Calculated properties

We ran DFT-PBEsol on La2AgCd3 (P-6m2, hexagonal) and found that its ρ0λ averaged over transport directions is 17.45 10⁻¹⁶ Ω m², its resistivity–mean free path product in the basal plane is 23.30 10⁻¹⁶ Ω m², its ρ × λ parallel to the c axis is 11.62 10⁻¹⁶ Ω m², its Poisson's ratio from the Hill-averaged bulk and shear moduli is 0.289, its longitudinal sound velocity vl (polycrystalline) is 3.405 km s⁻¹ and its polycrystalline shear wave velocity is 1.853 km s⁻¹.
We ran DFT-PBEsol on VAu (P4/nmm, tetragonal) (constrained to the TiAu lattice) and found that its ρ0λ averaged over transport directions is 10.59 10⁻¹⁶ Ω m², its resistivity–mean free path product in the basal plane is 8.965 10⁻¹⁶ Ω m² and its ρ × λ parallel to the c axis is 16.58 10⁻¹⁶ Ω m².
When PtCu2In (I-4m2, tetragonal) is calculated with DFT-PBEsol, the ρ0λ averaged over transport directions is 9.804 10⁻¹⁶ Ω m², the resistivity–mean free path product in the basal plane is 11.86 10⁻¹⁶ Ω m², the ρ × λ parallel to the c axis is 7.279 10⁻¹⁶ Ω m² and the Poisson's ratio from the Hill-averaged bulk and shear moduli is 0.393.
When ordered LuW0.5Mo0.5 (P4mm, tetragonal) is calculated with DFT-PBEsol, the ρ0λ averaged over transport directions is 11.52 10⁻¹⁶ Ω m², the resistivity–mean free path product in the basal plane is 10.50 10⁻¹⁶ Ω m², the ρ × λ parallel to the c axis is 14.31 10⁻¹⁶ Ω m², the Poisson's ratio from the Hill-averaged bulk and shear moduli is 0.257, the longitudinal sound velocity vl (polycrystalline) is 3.633 km s⁻¹ and the polycrystalline shear wave velocity is 2.079 km s⁻¹.